Calculated properties

| formula | symmetry | case | functional | remark | result |
|---|---|---|---|---|---|
| TaNb2Ru2N5 | P3m1 | - | SevenNet-l3i5 (machine-learned potential) | without LO-TO splitting | highest-frequency Γ mode without LO–TO splitting 681 cm^-1 |
| Rb2Zn2OSe2 | C2/m | uniaxial [100] strain of +2% | GGA-PBEsol | - | cell volume per atom 24 Å^3/atom |
| Mg2MnHgTe4 | P3m1 | at the lattice parameters of Mg2CdHgTe4 | r²SCAN | - | maximum site-projected spin moment 4.611 μB |
| FrNa3I4 | Cmmm | - | r²SCAN+D3(BJ)-ATM | without LO-TO splitting | highest-frequency Γ mode without LO–TO splitting 155 cm^-1 |
| LiLa2CuO2Se2 | P-4m2 | - | WC | - | computed electronic band gap 1.8 eV |
| BaPb3S4 | Cmmm | uniaxial [010] strain of +0.8% | r²SCAN | - | cell volume per atom 28 Å^3/atom |
| RbMoTeO6 | P312 | -0.5% uniaxial strain along [0001] | r²SCAN | - | mean density of states in a window of roughly ±0.2 eV centred on EF 0.206 states/eV per atom |
| Ba2SrCdS4 | Cmmm | - | PET-OMat-S (machine-learned potential) | - | formation energy per atom -1.6 eV per atom |